polar orthorhombic ZrO2 (space group 29) with a cation-site Sn fraction of 12.5%, stress-free, one quasi-random Zr28Sn4O64 cell by r²SCAN (remark: not checked against measurements) → mean optical permittivity 4.95
Gd-doped layered hexagonal GaN (50% of cation sites, layers held flat), stress-free, one quasi-random Ga24Gd24N48 cell by LDA (remark: not checked against measurements) → lattice constant a 3.659 Å, lattice constant c 4.846 Å
clean TiN(100), Cl atom (in ClMoO2; bonded to Mo, and to Ti of the surface) of the adsorbed product of the step MoO2Cl2 → MoO2Cl* + Cl*, coverage 0.86 per nm² by r2SCAN ΔSCF on r2SCAN+rVV10 geometries (remark: not checked against measurements; the product may have lower forms) → core-level Cl 2p3/2 binding-energy shift (relative to Cl bonded to Mo in gaseous MoO2Cl2, after adding the adsorbate-free surface's work function) -4.32 eV, initial-state part of the Cl 2p3/2 shift (relative to Cl bonded to Mo in gaseous MoO2Cl2, after adding the adsorbate-free surface's work function) -2.01 eV, final-state (screening) part of the Cl 2p3/2 shift (relative to Cl bonded to Mo in gaseous MoO2Cl2, after adding the adsorbate-free surface's work function) -2.31 eV
tetragonal (P42/nmc) phase of HfO2 with cation-site Nb on 6.25% of cation sites and anion-site N on 3.12% of anion sites, stress-free, one quasi-random Hf30Nb2O62N2 cell by HSE06 (remark: the same calculation in r2SCAN+rVV10 missed its lab check; the tetragonal cell is distorted, and is tetragonal only on average; the cell is held, and may deform if free; functionals disagree widely) → mean static permittivity (at fixed strain) 28.6, lowest principal static permittivity (at fixed strain) 17.4, middle principal static permittivity (at fixed strain) 26.6, highest principal static permittivity (at fixed strain) 41.8
amorphous SiO2 with 4.1 OH per nm², reaction [C2F3O2]* + MoCl5 → Cl* + [C2F3O2]MoCl4 at a full inhibitor layer of CF3COOH (bound by CF3COOH + OH* → C2O2F3* + H2O; 3.4 per nm²), less one molecule per cell,, 1.45 nm² cell by r2SCAN+rVV10 (remark: one patch of a glass that a learned potential made; the slab has a lower form) → reacting Mo-O distance at the transition state 2.20 Å, reacting Cl-Si distance at the transition state 2.23 Å, reacting Mo-Cl distance at the transition state 2.50 Å, reacting O-Si distance at the transition state 2.47 Å
amorphous InGaZnO4, O atom (bonded to 1 In, 2 Ga and 1 Zn; 2.80 Å from the defect) at an O vacancy holding one H (charge +1; as H on metal; the missing O was bonded to 2 Ga and 1 Zn; nearest metals Ga at 1.8 Å, Zn at 2.0 Å, Ga at 2.8 Å, In at 2.9 Å and In at 3.4 Å) by r²SCAN (remark: such values missed their lab check; a learned potential made the glass; includes a lasting rearrangement of the glass) → quadrupole coupling C_Q of ¹⁷O 2.69 MHz, field-gradient asymmetry η 0.67
a-InGaZnO (In:Ga:Zn = 2:2:1), O atom (bonded to 2 In and 1 Zn; 2.96 Å from the defect) at interstitial H (charge -1; as H on metal; nearest metals Zn at 1.6 Å, In at 2.1 Å, Ga at 2.7 Å, In at 2.8 Å and In at 3.3 Å) by r²SCAN (remark: not checked against measurements; a learned potential made the glass; usually not the lowest form at this charge; includes a lasting rearrangement of the glass; without the cell's charged background, about 0.2 eV higher per unit of positive charge; with the core hole its sign may differ) → initial-state O 1s binding-energy shift (relative to its element's mean in the defect-free film) -0.31 eV, initial-state O 1s binding-energy shift (relative to the same atom without the defect) -0.06 eV
reaction Ru(cod)* + O* → Ru* + cyclo[CH(O)CH2CH2CHCHCH2CH2CH]* on Ru(0001), cod: 1,5-cyclooctadiene by optB88-vdW//rev-vdW-DF2 (remark: this method puts whole depositions too far uphill) → reaction energy (each species adsorbed separately) 1.04 eV
acid dissociation [Hf(C6H4O2)(OH)2(H2O)2] ⇌ [Hf(C6H4O2)(OH)3(H2O)]⁻ + H⁺ in water, ligand, in any protonation state: catecholate by PBE0-D3(BJ)/SMD//B3LYP-D4 with 12 explicit outer waters (remark: the same calculation in ωB97M-V/SMD missed its lab check; the method's mean absolute error on like measurements is 2.2 log units) → pKa at 25 °C 5.3
polar-oriented Al0.25Ga0.75N with Si3N4 overlayers, N vacancy (charge +3; 2.3 Å into the amorphous Si3N4 from the interface at the N face (000-1) of Al0.25Ga0.75N; nearest its centre are N at 1.7 Å, Si at 2.2 Å and Si at 2.3 Å) in a stack by PBEsol on HSE06 geometries (remark: atoms' shifts narrowly missed their lab check; one small model of the interface; includes a wider rearrangement of the stack) → initial-state N 1s binding-energy shift caused by the defect (one atom 3.5 Å from the defect's centre) 0.70 eV
gas-phase reaction B(NHtBu)3 → B(NHtBu)2 + NHtBu by a collision-limit estimate on ωB97M-V//PBE0-D3(BJ) (remark: not checked against measurements) → log10 of an upper bound on the high-pressure rate constant in s⁻¹ (200 °C) -31.8, log10 of an upper bound on the high-pressure rate constant in s⁻¹ (300 °C) -22.5, log10 of an upper bound on the high-pressure rate constant in s⁻¹ (400 °C) -16.0
a-InGaZnO (In:Ga:Zn = 1:2:1), In atom (bonded to 5 O; 3.97 Å from the defect) at interstitial H (charge -1; as H on metal; nearest metals Ga at 1.6 Å, Ga at 2.4 Å, Ga at 2.7 Å, Ga at 2.8 Å and Zn at 3.4 Å) by LAK on r2SCAN geometries (remark: such values missed their lab check, which had only other elements; a learned potential made the glass; usually not the lowest form at this charge) → quadrupole coupling C_Q of ¹¹⁵In -284 MHz
bare tungsten(110), reaction MoF6 → MoF4* + F* + F* (in which further bonds part too), 1.13 nm² cell, gas at 10 Pa by transition-state theory on optB88-vdW//r2SCAN+rVV10 (remark: r2SCAN+rVV10 missed its lab check on sticking probabilities; a higher saddle may lie on the way; a structure isn't fully relaxed; its electronic state is in doubt; other bonds change too; the saddle may be that of another motion; with estimated vibrations) → Arrhenius activation energy of the reaction from the adsorbed state (250 °C) 0.08 eV, log10 of the rate constant of the reaction from the adsorbed state in s⁻¹ (250 °C) 11.8, log10 of the reverse rate constant in s⁻¹ (250 °C) -10.0, log10 of the reaction probability per collision (250 °C) 0.0
rock salt GaN with Zn on 12.5% of the cation sites and Zr on 12.5% of the cation sites, stress-free, one quasi-random Ga36Zn6Zr6N48 cell by LDA (remark: the same calculation in r2SCAN+rVV10 missed its lab check) → energy relative to the wurtzite phase 575.1 meV per formula unit
the gas-phase dissociation AlCl2(NH3) → AlCl(NH3) + Cl by r2SCAN-D4//ωB97X-D3(BJ) (remark: not checked against measurements) → bond dissociation energy at 0 K 4.03 eV
vacancy-compensated Ca-doped Hf0.5Zr0.5O2 in the antipolar Pbca structure, 9.38% Ca on cation sites, 4.69% V_O on O sites, stress-free, one quasi-random Zr15Hf14Ca3O61 cell by r2SCAN+rVV10 (remark: not checked against measurements; a more distorted form of the stress-free polar phase is lower) → energy relative to the polar Pca21 phase -40.2 meV per formula unit
a-InGaZnO (In:Ga:Zn = 1:1:2), Zn atom (with a share of the trapped electrons; neighbours O at 1.94, 1.96 and 2.16 Å; nearest metal Zn at 2.53 Å; 2.77 Å from the defect) at interstitial H (charge -1; as a hydroxyl; nearest metals Ga at 2.5 Å, Zn at 2.8 Å, In at 2.9 Å, Ga at 3.0 Å and Zn at 3.3 Å) by r²SCAN (remark: not checked against measurements; a learned potential made the glass; metals trap two of the electrons, and in HSE06 such forms are almost never as stable as charge +1; includes a lasting rearrangement of the glass; without the cell's charged background, about 0.2 eV higher per unit of positive charge; with the core hole its sign may differ) → initial-state Zn 1s binding-energy shift (relative to its element's mean in the defect-free film) 1.08 eV, initial-state Zn 1s binding-energy shift (relative to the same atom without the defect) 1.38 eV
reaction Cu(cod)* → Cu(cyclo[CCH2CH2CHCHCH2CH2CH])* + H* on Al-terminated θ-CuAl2(001), cod: 1,5-cyclooctadiene by harmonic transition-state theory on r2SCAN+rVV10//rev-vdW-DF2 (remark: the same calculation in rev-vdW-DF2 missed its lab check on barriers; the surface itself rearranges) → log10 of the backward rate constant in s⁻¹ (300 °C, per site at unit coverages) 7.1
gas-phase dissociative electron attachment e⁻ + GaMe(hfac) → Ga(hfac) + CH3⁻, hfac: hexafluoroacetylacetonato by PBE0-D3(BJ)//ωB97X-D3(BJ) (remark: not checked against measurements) → thermochemical threshold energy at 0 K 1.53 eV
organosilicate glass (SiCOH) with two methyl groups to three Si (modelled as Si27C18O45H54), reaction Si-CH3 + HCl → Si-Cl + CH4 of one molecule with one Si-CH3 bond, at one 1.83 Å bond picked for a low transition state, with the attacked Si bonded to 3 O and 1 C, and the leaving C to 3 H and 1 Si at angles of 111°, 111° and 111° to the bond by r2SCAN+rVV10 (remark: barely checked against measurements; the glass is a bond-switching model; probably about 0.2 eV too low, to judge by coupled cluster on molecules) → transition-state energy (relative to the free gas and the empty glass) 1.37 eV, activation barrier (from the molecule's lowest state beside the bond) 1.59 eV
4H-SiC(000-1), otherwise H-terminated, reaction C2H5* → H* + C2H4(g) (β-hydride elimination; the group's β H atom goes to the C atom that bore the alkyl) at two neighbouring top atoms (C-C2H5 and C-H), 0.98 nm² cell by transition-state theory on HSE06-D3(BJ)//r2SCAN+rVV10 (remark: not checked against measurements; a lower path may exist) → log10 of the rate constant of crossing the barrier in s⁻¹ (1100 °C) 0.1, log10 of the rate constant of crossing the barrier in s⁻¹ (1350 °C) 2.4, log10 of the rate constant of crossing the barrier in s⁻¹ (1600 °C) 4.1
dissociative electron attachment to gas-phase C2F3Br yielding CF2CBr⁻ + F, parent molecule: bromotrifluoroethylene by CCSD(T)//ωB97X-D3(BJ) (remark: not checked against measurements) → thermochemical threshold energy at 0 K 2.38 eV
α-aluminium oxide (R-3c), oxygen–carbon complex (O_i–C_Al), charge +2, spin 1/2, about C1 symmetry, nucleus: O with 1 O at 1.40 Å and 3 Al at 1.93 to 2.09 Å, 3.22 Å from the atom with the most spin by DD-PBE0 on HSE06 geometries → isotropic ¹⁷O hyperfine coupling a -3.69 MHz, axial ¹⁷O hyperfine coupling b (A∥ = a + 2b) -6.63 MHz, quadrupole coupling eQVzz/h of ¹⁷O -18.5 MHz, net spin on the atom (in its Voronoi cell) 0.025 electrons
O vacancy plus added NH near the interface between amorphous HfO2 and the amorphous InGa3Zn2O8 beneath it, 0.2 Å into the amorphous HfO2 from interface 1 by HSE06 (remark: one site in one model; the passivant doesn't stay bonded at the defect; this method missed its lab check) → isotropic N-14 hyperfine coupling of the atom with the most spin (charge state +4) 23.2 MHz